First-principles data

compound & space group & case & theory & remark & ω_max(Γ) [cm-1] \\
\hline
monoclinic AuPS2 & No. 8 & [001] axis strained uniaxially by +1.6% & r2SCAN+D3(BJ) & without LO-TO splitting & 676 \\
trigonal MgCd3Zn2Se6 & No. 156 & - & r²SCAN & without LO-TO splitting & 311 \\
orthorhombic BePbPAs & No. 24 & - & r²SCAN & without LO-TO splitting & 542 \\
rhombohedral Pt3Se8 & No. 148 & - & PBEsol & without LO-TO splitting & 216 \\
orthorhombic Hf2RuN & No. 71 & - & HSE06 & without LO-TO splitting & 718 \\
Ta2Si & P-3m1 & -2% biaxial strain in the (10-10) plane & HISS & without LO-TO splitting & 460 \\
β-zinc diphosphate & No. 12 & - & HISS & without LO-TO splitting & 1178 \\
rhombohedral MgHg2ZnTe4 & No. 160 & - & PBEsol & without LO-TO splitting & 260 \\
cubic BaSrCoNiO6 & No. 216 & - & HSE06 & doubtful; without LO-TO splitting & 541 \\
Ba2LaRuO6 & R-3 & - & r²SCAN & not the ground state; without LO-TO splitting & 740 \\
orthorhombic Pb2Sn2SSe3 & No. 25 & [010] axis strained uniaxially by +1.5% & r²SCAN & without LO-TO splitting & 196 \\
CdAlSbSe & R3m & -2% biaxial strain in the (0001) plane & CAM-B3LYP & without LO-TO splitting & 352 \\
tetragonal VPd & No. 123 & - & MACE-MPA-0 (machine-learned potential) & without LO-TO splitting & 190 \\
hexagonal NaScO2 & No. 194 & - & PBEsol & without LO-TO splitting & 613 \\
monoclinic TiVS4 & No. 10 & lattice fixed to that of HfVS4 & r2SCAN+D3(BJ) & without LO-TO splitting & 350 \\
tetragonal Cd3Hg2Se5 & No. 119 & [100] axis strained uniaxially by -2% & MACE-MPA-0+D3(BJ) (machine-learned potential) & without LO-TO splitting & 191 \\
GaBNAs & P-6m2 & at 1.5 GPa & rev-vdW-DF2 & without LO-TO splitting & 916 \\
LaBiGa2O6 & Imm2 & - & SevenNet-0+D3(BJ) (machine-learned potential) & without LO-TO splitting & 660 \\
orthorhombic CuAg & No. 59 & - & LDA & without LO-TO splitting & 235 \\
TaZrMn4 & F-43m & - & r²SCAN & doubtful; without LO-TO splitting & 348 \\
TaNbAs4 & Cm & +3% uniaxial strain along [001] & PBEsol & without LO-TO splitting & 278 \\
orthorhombic cadmium orthostannate & - & - & PBEsol & without LO-TO splitting & 587 \\
hexagonal La2Ag2SbP & No. 187 & - & PBEsol & without LO-TO splitting & 223 \\
rhombohedral Cd2Mg2SeTe3 & No. 160 & - & PET-OMAD-S (machine-learned potential) & without LO-TO splitting & 265 \\